Calculations on the carbon interstitial (C_i) in gallium arsenide (charge +1, spin 1/2, about C2v symmetry, nucleus: As with 4 Ga at 2.36 to 2.48 Å, 3.53 Å from the atom with the most spin, mean of 2 alike) with hybrid DFT (HSE06) yield a quadrupole coupling constant e²qQ/h of ⁷⁵As of 41.8 MHz, an EFG asymmetry parameter η of 0.31, a spin-up minus spin-down electron count in the atom's Voronoi cell of 0.025 electrons, a spin-up minus spin-down s occupation in the atom's PAW sphere of 0.002 electrons and a p contribution to the site's PAW-sphere spin magnetisation of 0.014 electrons.